The reaction O-H* + SbI3 → O-SbI2* + HI (first ligand exchange) on SiO2(101) surface (α-cristobalite) bearing 4.9 OH/nm² as single silanols (cell cross-section 1.63 nm² parallel to the surface) was studied in transition-state theory on r²SCAN+rVV10 (remark: this method missed its lab check on barriers; a higher saddle may lie on the way; the products lie above the transition state), where its log10 of the surface reaction rate constant in s⁻¹, starting from the adsorbed state, at 300 °C equals 5.1 and its log10 of the surface reaction rate constant in s⁻¹, starting from the adsorbed state, at 400 °C equals 6.1.